formula  space group  case  theory  remark  result
amorphous SiO2 with 4.1 Si-CH3 per nm²  -  O atom (in C12H28HfO4; bonded to C and Hf; one of 3 alike) of reacted Hf(OiPr)4 (split into C9H21HfO3 (on O) and C3H7O (on Si)), coverage 0.34 per nm²  HSE06 ΔSCF on r2SCAN+rVV10 geometries  not checked against measurements; one small patch, and a learned potential made the glass; other products may be lower  core-level O 1s binding-energy shift (relative to O bonded to C and Hf in gaseous Hf(OiPr)4) -0.34 eV
amorphous In2O3  -  O atom (of a hydroxyl; neighbours In at 2.34 Å (which has 6 O), In at 2.37 Å (6 O), In at 2.38 Å (5 O), In at 2.48 Å (6 O); H at 0.983 Å; 0.98 Å from the defect) at interstitial H (charge -1; as a hydroxyl; nearest metals In at 2.4 Å, In at 2.6 Å, In at 2.6 Å, In at 2.9 Å and In at 2.9 Å)  LAK ΔSCF on r2SCAN geometries  a learned potential made the glass; it may ionize in a larger cell; metals trap two of the electrons, and in HSE06 such forms are almost never as stable as charge +1; includes a lasting rearrangement of the glass; without the cell's charged background, about 0.2 eV higher per unit of positive charge  O 1s BE shift vs. mean O BE of the defect-free film 1.23 eV
OH/H-terminated Si(100)-(2×1) (one of each per dimer, all OH on the same side of the dimer row)  -  O atom (bonded to 2 Si of the surface) of reacted SOCl2 (split into Cl2S (with no bond to the surface) and O (on Si)), surface coverage 0.85 nm⁻²  HSE06 ΔSCF on r2SCAN+rVV10 geometries  not checked against measurements; the surface is metastable, as it has a lower form; other products may be lower  chemical shift ΔEb of the oxygen 1s binding energy relative to oxygen bonded to sulfur in SOCl2 vapour -3.41 eV
HfO2 on SiO2/Si(001)  -  O atom (bonded to 2 Si at 1.62 to 1.63 Å with an angle of 139°; 2.9 Å from the defect's centre; 0.7 Å into the amorphous SiO2 from the Si/SiO2 interface at the channel's upper face) at a Si dangling bond (backed by two Si and one O) with added SH (charge 0; at the Si/SiO2 interface at the channel's upper face) in a stack  r2SCAN ΔSCF on HSE06 geometries  atoms' shifts narrowly missed their lab check; one small model of the interface  O 1s core-level shift relative to the same atom in the defect-free structure 0.08 eV
amorphous In-Zn oxide (In:Zn = 5:1)  -  O atom (neighbours In at 2.06 Å (which has 5 O), Zn at 2.10 Å (4 O), Zn at 2.15 Å (5 O), In at 2.29 Å (5 O); 2.8 Å from the defect) at an O vacancy (charge +2; the missing O was bonded to 2 In and 1 Zn; nearest metals Zn at 2.3 Å, In at 2.5 Å, In at 2.9 Å, Zn at 3.2 Å and In at 3.2 Å)  HSE06 ΔSCF on r2SCAN geometries  not checked against measurements; a learned potential made the glass; without the cell's charged background, about 0.2 eV higher per unit of positive charge  O 1s BE shift vs. mean O BE of the defect-free film 0.25 eV
adsorbate-free Ge(100) with buckled Ge-Ge dimers in a p(2×2) arrangement  -  O atom (bonded to C and Si, and to Ge of the surface) of intact adsorbed Si(OEt)4, surface coverage 0.78 nm⁻²  PBEsol ΔSCF on r2SCAN+rVV10 geometries  not checked against measurements  O 1s core-level shift relative to O bonded to C and Si in gas-phase TEOS 0.26 eV
β-Ga2O3  C2/m  Hf on Ga's site next to a vacancy of Ga, charge -2, on the Ga site with 4 O at 1.84 to 1.87 Å, atom: O with 2 Ga at 1.95 to 1.96 Å and 1 Hf at 2.04 Å, 2.0 Å from the defect  PBEsol ΔSCF on r2SCAN geometries  such values missed their lab check  O 1s binding energy shift with respect to the corresponding site in the pristine bulk -1.15 eV; O 1s core-level shift with respect to the site-averaged pristine bulk value -1.37 eV
amorphous Ga-Zn oxide (Ga:Zn = 1:2)  -  O atom (neighbours Zn at 1.91 Å (which has 4 O), Zn at 1.91 Å (4 O), Zn at 1.95 Å (4 O)), defect-free, quenched sample 4  r2SCAN ΔSCF  not checked against measurements; a learned potential made the glass  O 1s BE shift vs. mean O BE of the defect-free film -0.82 eV